Calculated properties

| compound | space group | system | method | remark | result |
|---|---|---|---|---|---|
| 1T-SnSe2 | P-3m1 | (10-13) surface, ending in Se over Se, Sn and Se | r2SCAN+rVV10 | - | theoretical gap at face 0.90 eV |
| tetragonal Th2Ag | No. 140 | (211) surface plane, Ag termination above Th | r2SCAN meta-GGA | - | work function 3.5 eV |
| YAlO3 | Pnma | Si on Al's site | HSE06 hybrid DFT | - | transition level above valence band (+1/-3) 6.50 eV; transition level below conduction band (+1/-3) 0.93 eV |
| monoclinic gallium(III) oxide | - | defect pair of a substitutional nitrogen impurity at the oxygen site and a substitutional silicon impurity at the gallium site (N_O–Si_Ga) | PBE0 | - | transition level above valence band (+2/+1) 1.33 eV; transition level above valence band (+1/0) 2.30 eV |
| syngenite (K2Ca(SO4)2·H2O) | - | (011) surface plane, H (out of H2O) termination above O, OH (out of H2O) and O, from the bulk band edges | r2SCAN meta-GGA | - | ionization potential 6.5 eV |
| monoclinic Cs3(HSeO4)(SeO4) | No. 11 | (100) surface plane, 2 Cs termination above 2 O | r2SCAN meta-GGA | - | outer atoms move out from slab middle (Cs) -0.20 Å |
| monoclinic Ca3Si8P14 | No. 14 | (100) surface plane, P termination above P, P and 2 Si, from the bulk band edges | r2SCAN meta-GGA | - | electron affinity 4.1 eV |
| monoclinic AgMgNiF6 | No. 15 | (011) surface plane, F termination above 2 F | r2SCAN+U | - | moment within spheres of topmost atoms (Ni) 1.64 μB; moment within spheres of topmost atoms (Ag) 0.54 μB |
| hexagonal gadolinium trihydride | No. 194 | (10-10) surface plane, half a layer of H termination above GdH2 | r2SCAN meta-GGA | - | moment within spheres of topmost atoms (Gd) 6.79 μB |
| In0.622Ga0.378As | No. 216 | random-alloy phase | r2SCAN+rVV10 | - | volume 26 Å³ per atom |
| orthorhombic Cd3TeS2 | No. 43 | interstitial hydrogen (H_i), growth conditions most conducive to defect formation | r2SCAN+rVV10 with HSE06 band edges | - | formation energy with Fermi level in mid gap 1.37 eV |
| cubic barium indium tantalate | No. 225 | tantalum vacancy defect (Vac_Ta) | DD-RSH-CAM | further charges may be stable | transition level above valence band (+3/+2) 1.88 eV; transition level below conduction band (+3/+2) 5.27 eV; transition level above valence band (+2/-1) 2.46 eV; transition level below conduction band (+2/-1) 4.70 eV; transition level above valence band (-1/-5) 2.92 eV; transition level below conduction band (-1/-5) 4.23 eV |
| monoclinic scandium(III) selenide | No. 15 | (10-1) surface plane, Sc2Se3 termination above Sc2Se3 | r2SCAN meta-GGA | - | outer atoms move out from slab middle (Sc) -0.11 Å |
| orthorhombic Zr4BN2 | No. 63 | (001) surface plane, half a layer of ZrB termination above Zr | r2SCAN meta-GGA | - | surface energy 2.1 J/m² |
| 3R-MoSe2 | R3m | Se vacancy, site 3a at 0 0 0.42 | r2SCAN+rVV10 with HSE06 band edges | - | transition level above valence band (0/-1) 0.86 eV; transition level below conduction band (0/-1) 0.55 eV; transition level above valence band (-1/-2) 1.29 eV; transition level below conduction band (-1/-2) 0.12 eV |
| trigonal TaSeS | No. 164 | - | r2SCAN+rVV10 | - | sizes of spin moments (with spin-orbit coupling, Ta) 0.25 μB; net spin moment (with spin-orbit coupling) 0.55 μB per formula unit |